First-principles data

a free-standing (100) film of 6 cation layers cut from body-centred tetragonal (P42/mnm) ZnO, indexed on a 5.5 × 5.5 × 3.3 Å cell, 2×1 cell, with 2 H2O taken up on each face per 36 Å² cell by LDA on r²SCAN+rVV10 geometries (remark: not checked against measurements) → energy relative to the bulk wurtzite (P63mc) phase and free H2O at 0 K 12.6 meV per cation, energy of the crystal that it was cut from relative to the bulk wurtzite (P63mc) phase 73.0 meV per cation